First-principles data

HISS gives the (11-20) facet of Cs2LiIrBr6 (P-3m1, trigonal) (t_film = 7.4 Å) a computed minimum vertical band gap of 4.097 eV.

HSE06 predicts that a N_S center (4-fold site) in trivanadium tetrasulfide (V3S4) (P6_3/m, hexagonal) (1 of 16 replaced) (remark: doubtful: it includes the strain energy of another functional's geometry) has a substitution energy E_sub of 1.1 eV.

r2SCAN-L predicts that CoCuAl12 (Cmmm, orthorhombic) (remark: doubtful: it includes the strain energy of another functional's geometry) has a mixing enthalpy with respect to I4/mmm CuAl6 and I4/mmm CoAl6 of 7.008 meV atom⁻¹.

PET-OMat-S (machine-learned potential) predicts that Ru substituting for Co (next to 1 Cu, 1 In and 6 Sb) in In3Cu2Co2Sb3 (P3m1) (1 in 6) has a substitution energy E_sub of 0.1 eV.